Computed values

Within one-shot HSE06 on r2SCAN+rVV10 orbitals and geometries, a free-standing (001) slab of antipolar orthorhombic (Pbca) HfO2 with 6 cation layers (indexed on a 10.0 × 5.2 × 5.0 Å cell, bare, doped with 1 Al for Hf and 1 interstitial H per 52 Å² cell, dopants in the second cation layer) (remark: the same calculation in r2SCAN+rVV10 missed its lab check; includes a lasting rearrangement of the host; includes a move of the H to the surface) is found to have a segregation energy relative to the film center (negative = favorable) of -1.765 eV per Al.